DFT-r2SCAN gives Si at an Al site of the [$\bar{1}$11] Σ7 (321) symmetric tilt grain boundary in RuAl with the CsCl structure (X_Al substitutional at the GB, distance to GB plane 2.2 Å, one X atom per 1.00 nm²) (remark: not checked against measurements) a solute segregation energy, referenced to a substitutional site in bulk RuAl (negative values favour segregation) of -0.03 eV.